First-principles data

Compound  Space group  Method  Result
Al2NP  P3m1, no. 156  MACE-MPA-0 (machine-learned potential)  elastic stiffness coefficient c44 53.89 GPa
CaCd2P2  P-3m1  PET-MAD-S 1.6 (machine-learned potential)  elastic stiffness coefficient c44 30.89 GPa; Poisson's ratio νH in the Hill approximation 0.253; longitudinal wave speed cL in a polycrystal 4.659 km s⁻¹; speed of sound (shear waves, polycrystal) 2.680 km s⁻¹; θD from elastic constants 314.2 K